RPBE//rev-vdW-DF2 gives the reaction Si₂H₆* → SiH₃SiH₂* + H* on Ir(211) precovered with 1.6 hfac per nm² (1.82 nm² cell, hfac: hexafluoroacetylacetonate) (remark: it may split as it lands; the reactant is unbound in this method, so this means little) an activation energy (Ea) relative to the adsorbed reactant state of 0.91 eV.